Calculated properties

SnNaCsSeS (Pnma, orthorhombic) / r2SCAN+rVV10 / density 4.06 g/cm³ / cohesive energy 3.30 eV/atom